Simulation summary

| Crystal | Case | Functional | Remark | Barrier to migrate 10 Å from its lowest site [eV] |
|---|---|---|---|---|
| an extra Pt atom in hydrogenated amorphous silicon nitride (SiN:H) with 20% H | charge 0, mean over cells | HSE06 on r²SCAN geometries | not checked against measurements; the glass is a bond-switching model | 3.32 |
| single W impurity atom in a borosilicate glass of composition four B to 15 Si | charge: 0, configurational average over supercells | DFT (r2SCAN) | not checked against measurements; the glass is a bond-switching model; a saddle is unconfirmed | 3.72 |
| excess K atom in non-crystalline TeO2 | charge: 0, configurational average over supercells | HSE06 on r²SCAN geometries | not checked against measurements; a learned potential made the glass; charge or spin leaves the guest in some cells; a lower path may be missing | 1.90 |
| an extra Rh atom in amorphous ZrSiO4 | charge 0, mean over cells | HSE06 on r²SCAN geometries | not checked against measurements; a learned potential made the glass | 1.39 |